{"formula": "cobalt gold silicide CoAuSi2", "sg": "Pmn21", "xc": "SevenNet-0 (machine-learned potential)", "remark": "doubtful: it relaxed to a cell whose proportions differ from the given one's by over 8%; without LO-TO splitting", "highest phonon wavenumber at q = 0 (without LO–TO splitting) [cm-1]": 345}
{"formula": "AuCoSn2", "sg": "R3", "xc": "PET-OMat-S (machine-learned potential)", "remark": "without LO-TO splitting", "highest phonon wavenumber at q = 0 (without LO–TO splitting) [cm-1]": 226}
{"formula": "Sn2Pb3Si3", "sg": "P3m1", "xc": "MACE-MPA-0 (machine-learned potential)", "remark": "without LO-TO splitting", "highest phonon wavenumber at q = 0 (without LO–TO splitting) [cm-1]": 331}
{"formula": "In2Al5As5Sb2", "sg": "Cm", "case": "in the unit cell of Ga2Al5As5Sb2", "xc": "DFT (PBEsol)", "remark": "without LO-TO splitting", "highest phonon wavenumber at q = 0 (without LO–TO splitting) [cm-1]": 375}